C54 TiSi2(001) / 7.7 F atoms per nm² / bcc Mo(110) junction, listed from the bottom up, matched at 4:11 surface cells, strained by up to 2%, each crystal's close-packed rows turned from the last one's by 13°, with a the shortest axis and c the longest; r2SCAN meta-GGA (remark: an idealized interface; a lower structure may exist); mean Bader charge of the interlayer's F atoms: -0.82 e; shortest fluorine-silicon distance: 1.63 Å; shortest fluorine-titanium distance: 1.96 Å; shortest fluorine-molybdenum distance: 2.17 Å
MnP-type NiSi(010) / F (3.5 atoms/nm²) / MnP-type NiSi(010) stack, listed from the bottom up, close-packed rows parallel; r2SCAN meta-GGA (remark: an idealized interface); mean Bader charge of the interlayer's F atoms: -0.94 e; shortest fluorine-silicon distance: 1.70 Å; shortest fluorine-nickel distance: 2.86 Å
the fcc Ir(111) / 6.9 F atoms per nm² / fcc Ir(111) junction, listed from the bottom up, close-packed rows parallel, the two leads aligned; r2SCAN meta-GGA (remark: an idealized interface; a lower structure may exist); mean Bader charge of the interlayer's F atoms: -0.61 e; shortest fluorine-iridium distance: 2.04 Å
layer of fluorine (7.1 atoms/nm²) sandwiched between two (110) surfaces of C11b-type WSi2, listed from the bottom up, close-packed rows parallel; r2SCAN meta-GGA (remark: an idealized interface; a lower structure may exist); mean Bader charge of the interlayer's F atoms: -0.88 e; shortest fluorine-silicon distance: 1.65 Å; shortest fluorine-tungsten distance: 2.10 Å